DFT results

r2SCAN ΔSCF on r2SCAN+rVV10 geometries gives a C atom (in C4HF6; bonded to 2 F and C, and to O of the surface) of reacted hexafluorobutadiene (turned into C4HF6 (with H from the slab, on Hf and O)) on hydroxylated monoclinic HfO2(001) surface (7.6 bridging OH/nm²) (θ = 0.95 nm⁻²) (remark: its lab check passed, but had no case like this; other products may be lower) a BE(C 1s) relative to E_vac of the surface prior to adsorption (single-line experimental calibration) of 296.67 eV. HSE gives the Ga_{Si}–S_{O} pair in alpha-quartz SiO2 (P3221) (most stable geometry for each charge state) (remark: not checked against measurements) a (−1/0) CTL above the VBM of 2.80 eV, a rate of change with pressure of ET − EV for the (0/-1) level of 50 meV/GPa and a shift per unit pressure of the (0/-1) trap depth measured from the conduction band edge, EC − ET of 55 meV/GPa. DD-r2SCAN predicts that a W_{i} center in alpha-Al2O3 (spin state with total moment 0 μB for defect charge 0 and 1 μB for defect charge -1) (remark: one charge is never the lowest (negative U)) has a (−1/0) CTL above the VBM of 8.52 eV and a (−1/0) CTL below the CBM of 1.63 eV. r2SCAN ΔSCF on r2SCAN+rVV10 geometries predicts that an O atom (in a molecule with no bond to the surface; bonded to C and Si; accepting 2 H bonds from O) of intact adsorbed SiMe3(OMe) on Si(100)-(2×1), with one OH and one H on each dimer, and every OH on the same side of the row (coverage 0.85 per nm²) (remark: its lab check passed, but had no case like this; the surface is metastable, as it has a lower form) has a BE(O 1s) relative to E_vac of the surface prior to adsorption (single-line experimental calibration) of 537.70 eV. DD-r2SCAN predicts that the Mg_{Si}–Si_{N} pair in beta-Si3N4 (P63/m) (most stable geometry for each charge state) (remark: its two charges lie on unlike sites or axes; not checked against measurements) has a (+1/+3) CTL above the VBM of 2.79 eV, a rate of change with pressure of ET − EV for the (+3/+1) level of 4 meV/GPa and a shift per unit pressure of the (+3/+1) trap depth measured from the conduction band edge, EC − ET of 10 meV/GPa. RPBE predicts that Cu diffusion in fcc Rh along the Σ3 (112) symmetric tilt grain boundary with tilt axis [1-10] (remark: the same calculation in r2SCAN missed its lab check) has a segregation energy from the energetically most favorable site in bulk rhodium (negative if exothermic) of -0.12 eV. optB88-vdW on rev-vdW-DF2 geometries gives an ordered monolayer of the carboxylic acid C7H5F9O2 (R-COOH → RCOO* + H*, R = 1H,1H,2H,2H-perfluorohexyl, H* on a surface anion) on bare anatase TiO2(101) (2.58 molecules per nm², 1 per cell) (remark: this kind of calculation missed its lab check; such changes were mostly too negative) a vacuum level shift ΔE_vac on coating, excluding band bending of 0.05 eV. r2SCAN+rVV10 predicts that the ligand transfer F* + BCl3 → Cl* + BFCl2, which hands Cl to a top Al atom (originally bonded to 5 F) on (01-12) surface of α-AlF3 at its pentacoordinate site (surface area of 1.92 nm² per cell) (remark: not checked against measurements; the ligand ends on another atom) has a ΔE (most strongly bound state found → separated products) of 1.23 eV. optB88-vdW//rev-vdW-DF2 gives decomposition of surface-bound cyclo[C(C(CH2)(CH3))CHCHC(CH3)(O)CHCH] to adsorbed cyclo[C(C(CH)(CH3))CHCHC(CH3)(O)CHCH] and adsorbed H over Ru(10-11) (remark: not checked against measurements) a reaction energy for separately adsorbed reactants and products of -0.06 eV. PBE0-D3(BJ)//ωB97X-D3(BJ) predicts that the gas-phase dissociative ionization e⁻ + TeMe(NHtBu) → TeMe⁺ + NHtBu + 2 e⁻ (remark: not checked against measurements) has a thermochemical reaction threshold ΔE(0 K) of 10.30 eV.